OFR2 run on Mn2Co3NiAu2N (Fmm2) (remark: doubtful: it includes the strain energy of another functional's geometry) finished: formation energy referenced to the I4/mmm phases of Mn2Ni4Au2N and Mn2Co4Au2N = 6.248 meV per atom